According to r²SCAN, CuNbZr2 in P4/mmm has a density of states at the Fermi energy of 1.02 per eV per atom.